RPBE on r²SCAN geometries gives Ta-for-Ru substitution in amorphous Ru46W28N26 (mean across local environments, one per site) (remark: not checked against measurements; a learned potential made the glass; only 1 site gave a value; sites were chosen for an easy hop of the host's atom) a binding energy to a neighboring Ru vacancy (positive = attractive) of 0.21 eV and a difference in vacancy-mediated diffusion activation energy from Ru self-diffusion, taken as barrier difference less vacancy binding energy of -1.04 eV.

r2SCAN predicts that B-for-Ru substitution in amorphous Ru72B28 (mean across local environments, one per site) (remark: not checked against measurements; a learned potential made the glass; some hops differ from the host atom's; only 2 sites gave a value; sites were chosen for an easy hop of the host's atom) has a binding energy to a neighboring Ru vacancy (positive = attractive) of 0.13 eV.